Calculated properties

Formula & Symmetry & Case & Theory & Remark & Result \\
\hline
amorphous InGaZnO₄ with a low mass density of 4.75 g cm⁻³ & - & O atom (bonded to 1 In, 1 Ga and 1 Zn at 1.82 to 2.13 Å), defect-free, melt-quenched sample 7 & LAK on r2SCAN geometries & such values missed their lab check; a learned potential made the glass & ¹⁷O quadrupolar coupling constant C_Q 4.77 MHz \\
the reaction HCOOH* → CHOH* + O* on Rh(211) precovered with 1.7 hfac per nm² & - & 1.78 nm² cell, hfac: hexafluoroacetylacetonate & harmonic transition-state theory on RPBE//rev-vdW-DF2 & the search may have missed a lower arrangement of the layer; any barrier to entering the layer is left out & log10 of the reactive uptake coefficient at 300 °C, excluding site blocking by the layer -13.4 \\
bare Ru(0001) surface & - & band of the symmetric C-H stretch of CH3 bonded to O (one mode per cell) at the reacting site before the step OMe* + H* → MeOH (earlier: MeOH dissociates at a bond to H), cell area 1.0 nm² & rev-vdW-DF2 & not checked against measurements & IR intensity per cell from the dynamic dipole normal to the surface 21 km/mol \\
monoclinic HfO2 & P21/c & Tc on Hf's site, net spin 1 μB at charge -2 and 0 μB at charge -3 & r²SCAN & one charge is never the lowest (negative U); a lower electronic state was found; one vibration describes it poorly; such values missed their lab check & Huang–Rhys S of the final charge state -2 after a vertical transition at the geometry of charge state -3 49; effective phonon energy ħΩ in charge state -2, along the -2/-3 configuration coordinate 21 meV; Huang–Rhys S of the final charge state -3 after a vertical transition at the geometry of charge state -2 42; effective phonon energy ħΩ in charge state -3, along the -2/-3 configuration coordinate 24 meV \\
gas-phase reaction SeH(CF3) → Se + CHF3 & - & - & ωB97M-V & - & magnitude of the imaginary vibrational frequency at the first-order saddle point 690 cm^-1; breaking Se-H bond length in the transition state 1.632 Å; breaking Se-C bond length in the transition state 2.487 Å; r‡(C···H), forming 1.239 Å \\
diamond cubic Si & Fd-3m & interstitial C, charge +1, spin 1/2, about C2v symmetry, nucleus: Si with 4 Si at 2.34 to 2.36 Å, 5.32 Å from the atom with the most spin, mean of 4 alike & r2SCAN on HSE06 geometries & the isotropic part lacks core polarization & A_iso(²⁹Si) -8.58 MHz; anisotropic part b of the silicon-29 hyperfine interaction (where A∥ = a + 2b) -1.43 MHz \\
(100) slab in vacuum with 6 cation layers cleaved from bulk θ-Al₂O₃ (space group C2/m) & - & indexed using lattice parameters 11.8, 2.9 and 5.6 Å, 2×1 simulation cell, 2 H₂O per 33 Å² added to each of the two surfaces & one-shot HSE06 on r2SCAN+rVV10 orbitals and geometries & not checked against measurements; sensitive to the arrangement of H; the k-mesh can miss a band edge & mean ionization potential (IP) of the top and bottom surfaces 6.92 eV; electron affinity χ (two-surface average) 1.12 eV; computed band-gap energy (counting any surface states) 5.8 eV \\
rutile O₂Ti & - & substitutional arsenic impurity at the titanium site & HSE06 & this method missed its lab check & maximum stable charge state, q_max 1 e; minimum stable charge state -1 e \\
gaseous TiCl2(NH2)2 & - & name: diamidodichlorotitanium & ωB97X-D3(BJ) & - & zero-point vibrational energy (ZPVE) 1.440 eV \\
gas-phase reaction SiF3(NHEt) → SiF3(NH2) + C2H4 & - & - & r2SCAN-D4//PBE0-D3(BJ) & not checked against measurements & one-step enthalpic barrier at 298 K 285.0 kJ/mol \\
pristine Cu(111) & - & Mo atom (bonded to 5 Cl, and to 3 Cu of the surface) of intact adsorbed MoCl5, adsorption density 1.14 nm⁻² & RPBE ΔSCF on r2SCAN+rVV10 geometries & its lab check passed, but had no case like this; its calibration, in a metal, may not carry over; about the mean of a spin-split line; may include a change of magnetic state; less sure for a transition metal in a compound & Mo 3d5/2 binding energy (referenced to the Fermi level, calibrated to one measured line) 228.46 eV \\
the reaction SiN* → N* + Si* on Ir(111) & - & - & r2SCAN+rVV10//rev-vdW-DF2 & the same calculation in rev-vdW-DF2 missed its lab check & activation energy (Ea) relative to the adsorbed reactant state 0.29 eV \\
zinc-blende GeSi & F-43m & Sn on Si's site, ordered model, neutral & r²SCAN & - & direction-independent on-site spring constant k of tin 12.4 eV/Å² \\
Sc-substituted polar orthorhombic ZrO₂ with Sc on 6.25% of cation sites, having compensating vacancies on 1.56% and uncompensated vacancies on 1.56% of its O sites & - & zero stress, one Zr₃₀Sc₂O₆₂ special quasirandom structure (SQS) & HSE06 & not checked against measurements & computed band-gap energy (counting any defect levels) 2.3 eV \\
the gas-phase dissociative electron attachment e⁻ + CH2C≡CH → CH2C⁻ + CH & - & parent molecule: propargyl radical & CCSD(T)//ωB97X-D3(BJ) & not checked against measurements & thermochemical threshold Eth(0 K) 6.16 eV \\
gas-phase reaction MoH2Cp2 + Si(O)(OSiH3)2 → MoH(OSiH(OSiH3)2)Cp2 & - & second reactant: a molecular model of a silanone, which is an Si=O; surface modeled: silica & PW6B95-D3(BJ)//ωB97X-D3(BJ) & not checked against measurements & singlet TS enthalpy relative to isolated reactants (T = 298 K) -42.7 kJ/mol \\